Simulation summary

According to r2SCAN+rVV10, monoclinic ZrAg5As2 (P21/m, monoclinic) (spin polarisation off) has a volume per atom of 18.1 A^3/atom.
According to r2SCAN, tetragonal Mn2FeOs (P4/mmm, tetragonal) has a shear modulus μ of 75 GPa and a Young's modulus of elasticity of 193 GPa.